r2SCAN+rVV10 predicts that Ce2 Cs2 Se6 U1 [C2/m, monoclinic] has a magnetic moment of 0.00 μB/atom.